## orthorhombic Cr1 O4 P1 in Cmcm, No. 63, at 15 GPa
PBEsol+SOC results
net spin moment: 0.50 μB/atom

## monoclinic Fe1 Ta1 Te3 in P21/m, No. 11, spins alternating (010) planes
HSE06+D3(BJ) results
net spin moment: 0.00 μB/atom

## orthorhombic Fe1 Mn1 Pt1 Ti1 in Pmmm, No. 47, +2.4% uniaxial strain along [001]
MVS results
remark: doubtful
net spin moment: 1.22 μB/atom

## tetragonal Co4 Ga1 in I4/m, No. 87
DFT-LDA results
net spin moment: 0.93 μB/atom

## NbCo3 in I4/mmm, at 6 GPa
LAK results
remark: doubtful: the cell isn't fully relaxed
net spin moment: 0.89 μB/atom
measured: NbCo3 (C15, Fd-3m) at ambient pressure: saturation moment per atom 0.128 μB

## tetragonal Ag1 Fe2 Sb1 Te4 in I-42m, No. 121
r2SCAN meta-GGA results
remark: not the ground state
net spin moment: 0.80 μB/atom

## tetragonal Co1 Mn4 Ni4 Pt1 in P4/m, No. 83
r2SCAN+rVV10 results
remark: not the ground state; doubtful: it relaxed to a cell whose proportions differ from the given one's by over 8%
net spin moment: 2.02 μB/atom

## Ag8Co in I4/mmm
HSE12 results
remark: not the ground state
net spin moment: 0.22 μB/atom

## tetragonal Ce1 O1 Ru1 Sb1 in P4/nmm, No. 129
r2SCAN+SOC results
net spin moment: 0.20 μB/atom

## monoclinic Co1 Rh3 Ru4 in Pm, No. 6, +1.6% biaxial strain in the (001) plane
BEEF-vdW results
net spin moment: 0.24 μB/atom

## Fe2PtAu3Ir2 in Pmmm
mTASK results
net spin moment: 1.19 μB/atom

## monoclinic Fe2 Ni3 Pt5 in C2/m, No. 12
r2SCAN meta-GGA results
net spin moment: 1.05 μB/atom

## tetragonal Cr1 Mn3 Mo4 in P4/mmm, No. 123
r2SCAN meta-GGA results
remark: doubtful
net spin moment: 0.59 μB/atom

## monoclinic Co2 Mn8 Pd1 Pt1 in C2/m, No. 12, on the lattice of Co2PdPtNi8
r2SCAN meta-GGA results
net spin moment: 2.30 μB/atom

## rhombohedral Ba6 N6 O1 Re2 in R-3, No. 148, -1.6% biaxial strain in the (0001) plane
HSE06 hybrid DFT results
net spin moment: 0.00 μB/atom

## Mn2Cd5Ga in Pbam
BLYP results
net spin moment: 0.84 μB/atom

## trigonal Co3 Cu1 In1 Sb1 in P3m1, No. 156
r2SCAN meta-GGA results
net spin moment: 0.51 μB/atom

## tetragonal Co1 In2 Ni5 in I4/mmm, No. 139
optB88-vdW results
net spin moment: 0.32 μB/atom

## tetragonal Au2 Cr1 in I4/mmm, No. 139
DFT-LDA results
net spin moment: 0.00 μB/atom

## tetragonal Bi1 Sb1 U1 in P4/nmm, No. 129, +1.2% biaxial strain in the (001) plane
DFT-LDA results
net spin moment: 0.00 μB/atom

## orthorhombic Mn2 N1 in Pnnm, No. 58, +2% biaxial strain in the (001) plane
MS2 results
net spin moment: 1.62 μB/atom

## tetragonal Co5 Fe2 Mn1 Pt2 in P4mm, No. 99
vdW-DF2 results
net spin moment: 1.70 μB/atom

## monoclinic Cr2 S6 Ti1 in C2/m, No. 12, +1.5% uniaxial strain along [010]
r2SCAN+rVV10 results
net spin moment: 0.50 μB/atom

## orthorhombic Br1 Er1 S1 in Pmmn, No. 59
PBE0-1/3 results
net spin moment: 1.00 μB/atom

## rhombohedral Co4 Pd1 Pt2 in R3m, No. 160, on the lattice of Fe2Co4Pd
GGA-PBEsol results
net spin moment: 1.09 μB/atom

## tetragonal Co2 Fe9 Ni1 in P4/mmm, No. 123
PBEsol+SOC results
net spin moment: 2.26 μB/atom

## orthorhombic Bi1 Mn2 Sb3 in Fmm2, No. 42
MS1 results
net spin moment: 1.16 μB/atom

## tetragonal Co2 Cr1 Ni9 in P4/mmm, No. 123
MGGAC results
net spin moment: 0.97 μB/atom

## tetragonal Ir1 Ni8 in I4/mmm, No. 139
GGA-PBEsol results
net spin moment: 0.63 μB/atom

## orthorhombic Co1 Fe1 Ni14 in Amm2, No. 38
optPBE-vdW results
net spin moment: 0.77 μB/atom

## Li2UO3 in C2/m
rMS-RPBEl results
net spin moment: 0.33 μB/atom

## cubic Ba2 Ir1 Ni1 O6 in Fm-3m, No. 225
mBEEF results
net spin moment: 0.50 μB/atom